DFT results

When ordered GaTe0.5Se0.5 (P3m1, No. 156) (at 8 GPa) is calculated with MACE-MPA-0+D3(BJ) (machine-learned potential), the mean atomic volume is 22.8 A^3/atom. We ran PBEsol on PtNiSi2 (P21) (+1% biaxial strain in the (001) plane) and found that its mean atomic volume is 13.5 A^3/atom. When PdInSn2 (P-3m1) (+2.4% biaxial strain in the (10-10) plane) is calculated with PBEsol, the mean atomic volume is 24.0 A^3/atom. When Ru4Co3Ni (P4/mmm, No. 123) is calculated with PBE, the mean atomic volume is 12.5 A^3/atom.